Relaxed structures from a DFT study of a neutral Ga atom on Si's site in H-covered Si(001)-2×1, strained by −3.0% in its plane

They can include metastable forms, forms that only their symmetry keeps from distorting, and reference structures, such as a clean host or a free molecule. Many lattices were held, and may come from another functional. Learned potentials proposed many of the starting structures, and made any amorphous part.

A slab (1 Ga, 48 H and 223 Si atoms, net moment 1 μB), relaxed in r2SCAN+rVV10 with the first 64 atoms held:
272
Lattice="14.9135 0 0 0 14.9135 0 0 0 32.5" pbc="T T F"
H 1.111 1.864 6
H 2.618 1.864 6
H 4.839 1.864 6
H 6.346 1.864 6
H 8.568 1.864 6
H 10.074 1.864 6
H 12.296 1.864 6
H 13.803 1.864 6
H 1.111 5.593 6
H 2.618 5.593 6
H 4.839 5.593 6
H 6.346 5.593 6
H 8.568 5.593 6
H 10.074 5.593 6
H 12.296 5.593 6
H 13.803 5.593 6
H 1.111 9.321 6
H 2.618 9.321 6
H 4.839 9.321 6
H 6.346 9.321 6
H 8.568 9.321 6
H 10.074 9.321 6
H 12.296 9.321 6
H 13.803 9.321 6
H 1.111 13.049 6
H 2.618 13.049 6
H 4.839 13.049 6
H 6.346 13.049 6
H 8.568 13.049 6
H 10.074 13.049 6
H 12.296 13.049 6
H 13.803 13.049 6
Si 0 1.864 6.993
Si 3.728 1.864 6.993
Si 7.457 1.864 6.993
Si 11.185 1.864 6.993
Si 0 5.593 6.993
Si 3.728 5.593 6.993
Si 7.457 5.593 6.993
Si 11.185 5.593 6.993
Si 0 9.321 6.993
Si 3.728 9.321 6.993
Si 7.457 9.321 6.993
Si 11.185 9.321 6.993
Si 0 13.049 6.993
Si 3.728 13.049 6.993
Si 7.457 13.049 6.993
Si 11.185 13.049 6.993
Si 0 0 8.38
Si 3.728 0 8.38
Si 7.457 0 8.38
Si 11.185 0 8.38
Si 0 3.728 8.38
Si 3.728 3.728 8.38
Si 7.457 3.728 8.38
Si 11.185 3.728 8.38
Si 0 7.457 8.38
Si 3.728 7.457 8.38
Si 7.457 7.457 8.38
Si 11.185 7.457 8.38
Si 0 11.185 8.38
Si 3.728 11.185 8.38
Si 7.457 11.185 8.38
Si 11.185 11.185 8.38
Si 1.865 0.001 9.762
Si 5.592 0 9.769
Si 9.322 0 9.762
Si 13.049 0 9.769
Si 1.864 3.728 9.762
Si 5.592 3.729 9.769
Si 9.321 3.729 9.763
Si 13.049 3.728 9.769
Si 1.865 7.457 9.762
Si 5.592 7.457 9.769
Si 9.322 7.457 9.762
Si 13.048 7.457 9.769
Si 1.864 11.184 9.762
Si 5.592 11.185 9.769
Si 9.321 11.185 9.762
Si 13.049 11.185 9.77
Si 1.864 1.864 11.146
Si 9.32 1.864 11.147
Si 1.864 5.593 11.145
Si 9.321 5.593 11.147
Si 1.864 9.321 11.146
Si 9.321 9.321 11.147
Si 1.865 13.049 11.143
Si 9.321 13.05 11.147
Si 5.59 1.864 11.159
Si 13.049 1.863 11.159
Si 5.59 5.593 11.159
Si 13.049 5.593 11.159
Si 5.59 9.321 11.159
Si 13.049 9.321 11.159
Si 5.59 13.05 11.159
Si 13.05 13.05 11.16
Si 0.007 1.862 12.54
Si 3.719 1.864 12.541
Si 7.462 1.864 12.539
Si 11.178 1.865 12.54
Si 0.008 5.592 12.538
Si 3.719 5.593 12.54
Si 7.462 5.594 12.538
Si 11.178 5.593 12.539
Si 0.007 9.32 12.539
Si 3.719 9.321 12.541
Si 7.462 9.321 12.538
Si 11.178 9.321 12.54
Si 0.01 13.049 12.538
Si 3.718 13.05 12.54
Si 7.463 13.05 12.538
Si 11.178 13.05 12.54
Si 3.711 0 13.929
Si 7.465 0 13.929
Si 11.174 0.001 13.93
Si 0.012 3.728 13.925
Si 3.711 3.729 13.927
Si 7.463 3.729 13.927
Si 11.172 3.729 13.928
Si 0.013 7.456 13.927
Si 3.711 7.457 13.928
Si 7.464 7.457 13.928
Si 11.174 7.457 13.929
Si 0.013 11.185 13.927
Si 3.71 11.187 13.927
Si 7.465 11.186 13.927
Si 11.172 11.186 13.929
Si 0.014 14.911 13.927
Si 1.862 0.003 15.345
Si 5.587 -0.001 15.291
Si 9.319 0.001 15.336
Si 1.861 3.73 15.341
Si 5.586 3.73 15.29
Si 9.318 3.73 15.334
Si 13.051 3.727 15.289
Si 1.862 7.457 15.342
Si 5.587 7.458 15.29
Si 9.319 7.456 15.335
Si 13.051 7.456 15.291
Si 1.862 11.184 15.343
Si 5.587 11.189 15.289
Si 9.318 11.185 15.336
Si 13.05 11.187 15.29
Si 13.052 14.909 15.291
Si 1.863 1.869 16.742
Si 5.585 1.865 16.668
Si 9.319 1.867 16.738
Si 13.056 1.861 16.666
Si 1.862 5.592 16.739
Si 5.585 5.594 16.671
Si 9.319 5.593 16.74
Si 13.053 5.591 16.67
Si 1.862 9.319 16.742
Si 5.583 9.325 16.667
Si 9.319 9.319 16.739
Si 13.054 9.322 16.668
Si 1.862 13.05 16.737
Si 9.319 13.049 16.74
Si 13.049 13.047 16.675
Si 5.588 13.05 16.675
Si 3.761 1.87 18.098
Si 7.416 1.869 18.082
Si 11.225 1.862 18.079
Si 14.879 1.87 18.097
Si 3.757 5.593 18.097
Si 7.416 5.595 18.085
Si 11.222 5.59 18.084
Si 14.88 5.591 18.097
Si 3.76 9.317 18.098
Si 7.414 9.325 18.08
Si 11.222 9.319 18.082
Si 14.878 9.316 18.098
Si 11.216 13.048 18.092
Si 14.881 13.048 18.096
Si 3.757 13.051 18.096
Si 7.422 13.052 18.091
Si 3.774 0.003 19.482
Si 7.406 0.009 19.483
Si 11.234 0.004 19.484
Si 14.866 0.002 19.48
Si 3.782 3.733 19.491
Si 7.405 3.731 19.483
Si 11.238 3.723 19.48
Si 14.859 3.732 19.491
Si 3.779 7.454 19.491
Si 7.403 7.463 19.48
Si 11.235 7.455 19.482
Si 14.858 7.452 19.489
Si 3.774 11.184 19.481
Si 7.406 11.183 19.484
Si 11.235 11.179 19.484
Si 14.867 11.183 19.482
Si 9.323 3.742 20.74
Si 9.318 7.444 20.74
Si 1.862 0.002 20.78
Si 9.32 0.012 20.771
Si 1.864 3.729 20.778
Si 1.861 7.456 20.779
Si 1.864 11.183 20.78
Si 9.32 11.176 20.771
Si 5.59 0.007 20.959
Si 13.052 0.004 20.958
Si 5.598 3.745 20.974
Si 13.044 3.742 20.973
Si 5.596 7.445 20.972
Si 13.043 7.442 20.973
Si 5.589 11.184 20.958
Si 13.052 11.181 20.959
Si 1.863 1.866 22.137
Si 9.321 1.893 22.135
Si 1.864 5.592 22.133
Si 1.862 9.319 22.138
Si 9.318 9.294 22.135
Si 1.863 13.05 22.133
Si 9.32 13.051 22.134
Ga 9.322 5.591 22.232
Si 5.595 1.872 22.378
Si 13.047 1.869 22.378
Si 5.604 5.595 22.42
Si 13.038 5.592 22.42
Si 5.593 9.318 22.377
Si 13.046 9.316 22.377
Si 13.051 13.049 22.371
Si 5.59 13.052 22.371
Si 3.635 1.867 23.648
Si 7.555 1.887 23.648
Si 11.087 1.884 23.647
Si 0.104 5.593 23.643
Si 3.624 5.593 23.642
Si 3.634 9.318 23.648
Si 7.552 9.305 23.648
Si 11.085 9.303 23.646
Si 0.095 13.05 23.647
Si 3.633 13.05 23.645
Si 7.549 13.052 23.642
Si 11.092 13.051 23.64
Si 0.093 1.867 23.65
Si 0.091 9.318 23.651
Si 7.512 5.596 23.752
Si 11.131 5.592 23.753
Si 0.668 0.001 24.912
Si 3.06 0.001 24.91
Si 8.126 0.009 24.897
Si 10.517 0.007 24.896
Si 0.67 3.731 24.914
Si 3.059 3.731 24.912
Si 0.668 7.454 24.916
Si 3.058 7.454 24.914
Si 0.668 11.185 24.91
Si 3.06 11.184 24.908
Si 8.124 11.181 24.897
Si 10.516 11.181 24.895
Si 8.119 3.721 24.97
Si 10.525 3.718 24.971
Si 8.117 7.471 24.97
Si 10.523 7.469 24.969
H 7.546 0.005 26.271
H 11.098 0.003 26.27
H 7.562 3.599 26.35
H 0.085 3.731 26.286
H 3.647 3.731 26.283
H 0.083 7.454 26.287
H 3.646 7.455 26.284
H 11.08 7.592 26.349
H 0.089 11.189 26.285
H 3.641 11.189 26.282
H 7.545 11.184 26.272
H 11.097 11.184 26.269
H 0.088 14.911 26.286
H 3.642 14.911 26.283
H 11.08 3.595 26.351
H 7.562 7.592 26.351

A slab (1 Ga, 48 H and 223 Si atoms, net moment 1 μB), relaxed in r2SCAN+rVV10 with the first 64 atoms held:
272
Lattice="14.9135 0 0 0 14.9135 0 0 0 32.5" pbc="T T F"
H 1.111 1.864 6
H 2.618 1.864 6
H 4.839 1.864 6
H 6.346 1.864 6
H 8.568 1.864 6
H 10.074 1.864 6
H 12.296 1.864 6
H 13.803 1.864 6
H 1.111 5.593 6
H 2.618 5.593 6
H 4.839 5.593 6
H 6.346 5.593 6
H 8.568 5.593 6
H 10.074 5.593 6
H 12.296 5.593 6
H 13.803 5.593 6
H 1.111 9.321 6
H 2.618 9.321 6
H 4.839 9.321 6
H 6.346 9.321 6
H 8.568 9.321 6
H 10.074 9.321 6
H 12.296 9.321 6
H 13.803 9.321 6
H 1.111 13.049 6
H 2.618 13.049 6
H 4.839 13.049 6
H 6.346 13.049 6
H 8.568 13.049 6
H 10.074 13.049 6
H 12.296 13.049 6
H 13.803 13.049 6
Si 0 1.864 6.993
Si 3.728 1.864 6.993
Si 7.457 1.864 6.993
Si 11.185 1.864 6.993
Si 0 5.593 6.993
Si 3.728 5.593 6.993
Si 7.457 5.593 6.993
Si 11.185 5.593 6.993
Si 0 9.321 6.993
Si 3.728 9.321 6.993
Si 7.457 9.321 6.993
Si 11.185 9.321 6.993
Si 0 13.049 6.993
Si 3.728 13.049 6.993
Si 7.457 13.049 6.993
Si 11.185 13.049 6.993
Si 0 0 8.38
Si 3.728 0 8.38
Si 7.457 0 8.38
Si 11.185 0 8.38
Si 0 3.728 8.38
Si 3.728 3.728 8.38
Si 7.457 3.728 8.38
Si 11.185 3.728 8.38
Si 0 7.457 8.38
Si 3.728 7.457 8.38
Si 7.457 7.457 8.38
Si 11.185 7.457 8.38
Si 0 11.185 8.38
Si 3.728 11.185 8.38
Si 7.457 11.185 8.38
Si 11.185 11.185 8.38
Si 1.865 0 9.763
Si 5.592 0 9.768
Si 9.321 0 9.763
Si 13.048 0 9.765
Si 1.864 3.728 9.763
Si 5.592 3.728 9.769
Si 9.321 3.727 9.763
Si 13.049 3.727 9.769
Si 1.865 7.457 9.763
Si 5.592 7.457 9.769
Si 9.322 7.456 9.763
Si 13.048 7.457 9.768
Si 1.864 11.186 9.763
Si 5.592 11.185 9.769
Si 9.321 11.185 9.763
Si 13.049 11.186 9.769
Si 1.865 1.864 11.148
Si 9.321 1.863 11.147
Si 1.864 5.593 11.147
Si 9.321 5.592 11.147
Si 1.863 9.322 11.147
Si 9.321 9.321 11.147
Si 9.321 13.049 11.147
Si 1.864 13.05 11.148
Si 5.592 1.863 11.159
Si 13.049 1.86 11.156
Si 5.591 5.592 11.159
Si 13.048 5.592 11.156
Si 5.591 9.321 11.159
Si 13.048 9.321 11.157
Si 5.591 13.05 11.159
Si 13.048 13.053 11.156
Si 0.005 1.861 12.538
Si 3.722 1.864 12.542
Si 7.462 1.861 12.54
Si 11.18 1.859 12.538
Si 0.005 5.593 12.538
Si 3.721 5.593 12.54
Si 7.463 5.591 12.538
Si 11.179 5.592 12.539
Si 0.004 9.322 12.538
Si 3.72 9.321 12.54
Si 7.462 9.319 12.539
Si 11.178 9.321 12.539
Si 7.462 13.049 12.54
Si 0.003 13.054 12.537
Si 3.721 13.051 12.542
Si 11.179 13.052 12.539
Si 0.011 0.001 13.932
Si 3.716 0 13.934
Si 11.171 -0.001 13.933
Si 0.006 3.726 13.922
Si 3.715 3.729 13.93
Si 7.466 3.727 13.927
Si 11.177 3.723 13.92
Si 0.007 7.457 13.925
Si 3.714 7.457 13.929
Si 7.467 7.455 13.928
Si 11.174 7.456 13.926
Si 0.003 11.19 13.921
Si 3.714 11.186 13.929
Si 7.464 11.184 13.928
Si 11.174 11.188 13.923
Si 7.466 14.912 13.933
Si 1.864 0.003 15.344
Si 5.591 -0.001 15.3
Si 13.047 0 15.297
Si 1.857 3.726 15.331
Si 5.591 3.731 15.295
Si 9.326 3.719 15.326
Si 13.047 3.729 15.293
Si 1.858 7.459 15.334
Si 5.59 7.456 15.293
Si 9.322 7.454 15.334
Si 13.047 7.457 15.295
Si 1.854 11.193 15.328
Si 5.589 11.181 15.295
Si 9.322 11.186 15.33
Si 13.045 11.185 15.294
Si 9.317 14.91 15.345
Si 1.865 1.87 16.74
Si 5.591 1.867 16.682
Si 9.317 1.865 16.738
Si 13.047 1.866 16.674
Si 1.858 5.589 16.725
Si 5.592 5.595 16.682
Si 9.329 5.58 16.72
Si 13.048 5.592 16.674
Si 1.851 9.332 16.72
Si 5.588 9.317 16.682
Si 9.32 9.324 16.725
Si 13.043 9.321 16.675
Si 1.864 13.048 16.738
Si 5.589 13.044 16.682
Si 9.315 13.042 16.74
Si 13.046 13.048 16.675
Si 3.76 1.874 18.102
Si 7.423 1.868 18.101
Si 11.214 1.864 18.093
Si 14.881 1.869 18.093
Si 3.745 5.606 18.082
Si 7.444 5.593 18.076
Si 11.215 5.593 18.092
Si 14.882 5.597 18.092
Si 3.736 9.316 18.077
Si 7.434 9.306 18.083
Si 11.21 9.314 18.093
Si 14.877 9.319 18.091
Si 3.758 13.044 18.102
Si 7.42 13.036 18.102
Si 11.212 13.044 18.094
Si 14.88 13.047 18.092
Si 3.773 0.002 19.489
Si 14.868 0.001 19.475
Si 3.776 3.749 19.489
Si 7.408 3.741 19.489
Si 11.229 3.729 19.48
Si 14.868 3.733 19.481
Si 7.424 7.445 19.47
Si 3.755 7.465 19.472
Si 11.231 7.453 19.488
Si 14.862 7.459 19.486
Si 3.772 11.17 19.49
Si 7.404 11.163 19.49
Si 11.225 11.179 19.481
Si 14.866 11.183 19.48
Si 7.408 14.91 19.488
Si 11.226 14.911 19.477
Si 1.86 0.001 20.784
Si 1.863 3.737 20.784
Si 9.321 3.73 20.784
Si 9.319 7.45 20.774
Si 1.859 7.461 20.775
Si 1.859 11.18 20.785
Si 9.317 11.173 20.784
Si 9.32 14.909 20.784
Si 13.048 -0.001 20.945
Si 5.592 -0.001 20.964
Si 13.048 3.729 20.952
Si 5.592 3.76 20.967
Ga 5.59 7.455 20.951
Si 13.047 7.456 20.952
Si 5.588 11.152 20.968
Si 13.046 11.183 20.952
Si 1.861 1.869 22.135
Si 9.321 1.863 22.137
Si 1.871 5.601 22.144
Si 9.313 5.592 22.146
Si 1.866 9.318 22.149
Si 9.308 9.31 22.144
Si 1.858 13.047 22.137
Si 9.318 13.041 22.136
Si 5.593 1.877 22.389
Si 13.049 1.86 22.363
Si 13.049 5.593 22.369
Si 13.046 9.319 22.369
Si 5.589 13.034 22.389
Si 13.046 13.052 22.363
Si 5.598 5.587 22.459
Si 5.582 9.324 22.459
Si 0.087 1.862 23.643
Si 11.097 1.859 23.642
Si 0.09 5.594 23.646
Si 11.095 5.59 23.646
Si 11.09 9.318 23.643
Si 11.093 13.049 23.641
Si 0.084 13.054 23.644
Si 3.626 1.875 23.652
Si 7.558 1.869 23.656
Si 3.624 5.585 23.683
Si 7.563 5.573 23.69
Si 0.084 9.322 23.65
Si 3.617 9.336 23.69
Si 7.555 9.324 23.683
Si 3.623 13.041 23.653
Si 7.554 13.035 23.654
Si 0.662 0.001 24.912
Si 3.054 0.002 24.909
Si 0.635 3.725 24.918
Si 3.022 3.721 24.94
Si 8.166 3.712 24.947
Si 10.552 3.721 24.918
Si 0.644 7.457 24.922
Si 3.034 7.457 24.941
Si 8.146 7.453 24.94
Si 10.535 7.455 24.917
Si 0.629 11.192 24.92
Si 3.016 11.199 24.947
Si 8.157 11.188 24.94
Si 10.544 11.186 24.916
Si 8.128 14.908 24.912
Si 10.519 14.91 24.909
H 0.082 0.002 26.286
H 3.636 0.001 26.282
H 0.033 3.719 26.283
H 3.599 3.7 26.316
H 7.59 3.692 26.323
H 11.157 3.715 26.282
H 0.047 7.453 26.289
H 3.601 7.455 26.321
H 7.581 7.454 26.321
H 11.133 7.456 26.284
H 0.026 11.199 26.284
H 3.592 11.22 26.322
H 7.582 11.208 26.317
H 11.147 11.191 26.28
H 7.549 14.909 26.287
H 11.102 14.909 26.282

A slab (1 Ga, 48 H and 223 Si atoms, net moment 1 μB), relaxed in r2SCAN+rVV10 with the first 64 atoms held:
272
Lattice="14.9135 0 0 0 14.9135 0 0 0 32.5" pbc="T T F"
H 1.111 1.864 6
H 2.618 1.864 6
H 4.839 1.864 6
H 6.346 1.864 6
H 8.568 1.864 6
H 10.074 1.864 6
H 12.296 1.864 6
H 13.803 1.864 6
H 1.111 5.593 6
H 2.618 5.593 6
H 4.839 5.593 6
H 6.346 5.593 6
H 8.568 5.593 6
H 10.074 5.593 6
H 12.296 5.593 6
H 13.803 5.593 6
H 1.111 9.321 6
H 2.618 9.321 6
H 4.839 9.321 6
H 6.346 9.321 6
H 8.568 9.321 6
H 10.074 9.321 6
H 12.296 9.321 6
H 13.803 9.321 6
H 1.111 13.049 6
H 2.618 13.049 6
H 4.839 13.049 6
H 6.346 13.049 6
H 8.568 13.049 6
H 10.074 13.049 6
H 12.296 13.049 6
H 13.803 13.049 6
Si 0 1.864 6.993
Si 3.728 1.864 6.993
Si 7.457 1.864 6.993
Si 11.185 1.864 6.993
Si 0 5.593 6.993
Si 3.728 5.593 6.993
Si 7.457 5.593 6.993
Si 11.185 5.593 6.993
Si 0 9.321 6.993
Si 3.728 9.321 6.993
Si 7.457 9.321 6.993
Si 11.185 9.321 6.993
Si 0 13.049 6.993
Si 3.728 13.049 6.993
Si 7.457 13.049 6.993
Si 11.185 13.049 6.993
Si 0 0 8.38
Si 3.728 0 8.38
Si 7.457 0 8.38
Si 11.185 0 8.38
Si 0 3.728 8.38
Si 3.728 3.728 8.38
Si 7.457 3.728 8.38
Si 11.185 3.728 8.38
Si 0 7.457 8.38
Si 3.728 7.457 8.38
Si 7.457 7.457 8.38
Si 11.185 7.457 8.38
Si 0 11.185 8.38
Si 3.728 11.185 8.38
Si 7.457 11.185 8.38
Si 11.185 11.185 8.38
Si 1.865 0 9.759
Si 5.592 0 9.769
Si 9.322 0 9.762
Si 13.048 -0.001 9.769
Si 1.864 3.728 9.762
Si 5.592 3.729 9.77
Si 9.321 3.728 9.763
Si 13.049 3.727 9.77
Si 1.865 7.457 9.762
Si 5.592 7.457 9.769
Si 9.322 7.457 9.763
Si 13.048 7.456 9.769
Si 1.864 11.186 9.762
Si 5.592 11.186 9.77
Si 9.321 11.186 9.763
Si 13.049 11.185 9.77
Si 1.866 1.861 11.143
Si 9.322 1.863 11.148
Si 1.865 5.592 11.145
Si 9.321 5.593 11.148
Si 1.864 9.321 11.145
Si 9.321 9.321 11.147
Si 1.864 13.052 11.143
Si 9.321 13.05 11.148
Si 5.592 1.864 11.16
Si 13.05 1.863 11.16
Si 5.591 5.593 11.159
Si 13.049 5.592 11.159
Si 5.59 9.322 11.159
Si 13.048 9.32 11.159
Si 13.048 13.049 11.16
Si 5.591 13.05 11.16
Si 0.01 1.858 12.537
Si 3.72 1.862 12.54
Si 7.464 1.864 12.541
Si 11.178 1.863 12.542
Si 0.008 5.591 12.538
Si 3.719 5.593 12.54
Si 7.463 5.594 12.539
Si 11.179 5.593 12.541
Si 0.007 9.319 12.538
Si 3.719 9.322 12.539
Si 7.462 9.321 12.539
Si 11.177 9.32 12.54
Si 11.177 13.049 12.542
Si 0.008 13.051 12.538
Si 3.718 13.054 12.538
Si 7.463 13.051 12.54
Si 3.716 0.001 13.932
Si 7.467 0.001 13.933
Si 11.174 0 13.933
Si 0.018 3.722 13.92
Si 3.711 3.726 13.924
Si 7.467 3.73 13.929
Si 11.173 3.728 13.93
Si 0.011 7.455 13.926
Si 3.712 7.458 13.926
Si 7.465 7.458 13.93
Si 11.173 7.456 13.93
Si 0.013 11.186 13.923
Si 3.708 11.19 13.922
Si 7.465 11.186 13.929
Si 11.17 11.184 13.931
Si 0.011 14.911 13.931
Si 1.863 -0.001 15.343
Si 5.592 0.003 15.299
Si 9.32 0 15.343
Si 1.863 3.729 15.341
Si 5.586 3.728 15.286
Si 9.32 3.734 15.34
Si 13.058 3.72 15.282
Si 1.861 7.457 15.34
Si 5.586 7.459 15.291
Si 9.319 7.456 15.337
Si 13.051 7.455 15.292
Si 1.861 11.183 15.34
Si 5.582 11.193 15.282
Si 9.317 11.179 15.34
Si 13.052 11.186 15.286
Si 13.049 14.911 15.299
Si 1.863 1.865 16.737
Si 5.592 1.87 16.677
Si 9.32 1.869 16.742
Si 13.05 1.865 16.676
Si 1.865 5.593 16.738
Si 5.586 5.59 16.665
Si 9.321 5.597 16.748
Si 13.06 5.58 16.659
Si 1.859 9.32 16.739
Si 5.577 9.333 16.659
Si 9.316 9.316 16.747
Si 13.05 9.325 16.665
Si 1.861 13.047 16.737
Si 5.589 13.049 16.676
Si 9.319 13.045 16.742
Si 13.047 13.043 16.677
Si 3.759 1.867 18.096
Si 7.425 1.879 18.097
Si 11.217 1.867 18.095
Si 14.881 1.866 18.096
Si 3.761 5.597 18.095
Si 7.411 5.609 18.084
Si 11.238 5.593 18.076
Si 14.881 5.594 18.095
Si 3.756 9.319 18.095
Si 7.399 9.319 18.076
Si 11.225 9.305 18.084
Si 14.875 9.316 18.095
Si 3.757 13.049 18.096
Si 7.422 13.046 18.095
Si 11.215 13.036 18.097
Si 14.879 13.045 18.096
Si 3.773 0.001 19.482
Si 7.406 0.005 19.482
Si 14.866 -0.001 19.48
Si 3.777 3.733 19.483
Si 11.235 3.737 19.487
Si 14.868 3.73 19.483
Si 7.413 3.75 19.489
Si 11.26 7.442 19.473
Si 3.771 7.458 19.49
Si 7.382 7.47 19.474
Si 14.868 7.455 19.489
Si 3.772 11.183 19.483
Si 7.404 11.175 19.486
Si 11.227 11.164 19.49
Si 14.863 11.18 19.483
Si 11.234 14.909 19.483
Si 1.862 0 20.781
Si 9.32 0.002 20.77
Si 1.866 3.73 20.78
Si 9.325 3.757 20.782
Si 1.862 7.457 20.778
Ga 9.322 7.459 20.751
Si 1.861 11.182 20.78
Si 9.314 11.161 20.781
Si 5.591 0.003 20.958
Si 5.593 3.737 20.96
Si 13.053 3.732 20.962
Si 5.587 7.462 20.957
Si 13.054 7.453 20.958
Si 5.588 11.183 20.961
Si 13.048 11.176 20.961
Si 13.051 14.912 20.959
Si 1.865 1.865 22.136
Si 9.322 1.874 22.134
Si 1.866 5.594 22.136
Si 1.859 9.318 22.137
Si 1.861 13.048 22.136
Si 9.317 13.044 22.134
Si 9.333 5.591 22.2
Si 9.307 9.327 22.199
Si 5.593 1.87 22.373
Si 13.053 1.865 22.375
Si 5.601 5.599 22.383
Si 13.047 5.593 22.387
Si 5.594 9.322 22.386
Si 13.039 9.315 22.384
Si 5.589 13.05 22.374
Si 13.049 13.045 22.374
Si 3.635 1.865 23.647
Si 7.553 1.875 23.644
Si 11.092 1.869 23.644
Si 0.097 5.591 23.649
Si 3.637 5.595 23.647
Si 0.089 9.318 23.65
Si 3.63 9.322 23.646
Si 3.631 13.049 23.647
Si 7.548 13.048 23.646
Si 11.088 13.042 23.642
Si 0.097 1.864 23.65
Si 7.549 5.584 23.681
Si 11.105 5.577 23.692
Si 7.537 9.341 23.692
Si 11.09 9.334 23.681
Si 0.092 13.048 23.65
Si 0.668 -0.001 24.914
Si 3.06 0 24.911
Si 8.125 0.005 24.9
Si 10.517 -0.001 24.899
Si 0.672 3.728 24.914
Si 3.064 3.73 24.911
Si 8.126 3.719 24.944
Si 10.523 3.71 24.948
Si 0.668 7.455 24.916
Si 3.059 7.458 24.913
Si 8.121 7.46 24.934
Si 10.519 7.457 24.934
Si 0.666 11.182 24.913
Si 3.057 11.185 24.912
Si 8.118 11.206 24.95
Si 10.516 11.199 24.944
H 0.088 0.001 26.288
H 3.643 -0.001 26.284
H 7.544 0.005 26.274
H 11.098 -0.001 26.272
H 0.092 3.725 26.288
H 3.647 3.726 26.284
H 7.546 3.664 26.318
H 11.097 3.651 26.324
H 0.087 7.454 26.289
H 3.644 7.46 26.285
H 7.555 7.454 26.315
H 11.085 7.464 26.314
H 0.085 11.187 26.287
H 3.64 11.188 26.285
H 7.545 11.265 26.326
H 11.097 11.253 26.317
